Computed values

When Ni₅LiP [P4/mmm] (+4.5% uniaxial strain along [110]) is calculated with r²SCAN, the ⟨ε⊥⟩ is -1.520 %. When K₂CaPbI₆ [Fm3̄m] is calculated with DSH, the calculated energy gap is 4.79 eV. We ran BLYP on elpasolite Cs₂NaYBr₆ [Fm3̄m] (+1.6% biaxial strain in the (001) plane) and found that its strain-induced change in total energy is 2.025 meV per atom and its mean biaxial stress (tension positive) is 0.497 GPa. When W₅Ge₃ [I4/mcm] (-3% biaxial strain in the (001) plane) is calculated with r²SCAN, the a-axis lattice constant is 9.532 Å, the c-axis lattice parameter is 5.196 Å, the mass per unit volume is 16.00 g cm⁻³, the ⟨dNN⟩ is 2.525 Å, the shortest Ge nearest-neighbour distance is 2.500 Å and the longest Ge bond length in the first coordination shell is 2.928 Å. In experiments on W5Ge3 (D8l Cr5B3-type, I4/mcm), a = 6.25, c = 11.72 Å (high-pressure synthesised phase). We ran LDA on Ti8FeCo3In4 [P1] (at 4 GPa) and found that its DOS within ~0.4 eV of EF is 0.895 states/eV per atom. When AgNiI₄ [C2] is calculated with WC, the calculated energy gap is 0.00 eV. We ran HSE on Ta₂SnO₆ [C2/m] (-2.4% biaxial strain in the (001) plane, other dimensions held) and found that its calculated direct band gap is 3.381 eV. When Ca2CoNi3 [C2/m] is calculated with HSE (remark: doubtful: the cell isn't fully relaxed), the total magnetic moment per atom is 0.23 μB per atom.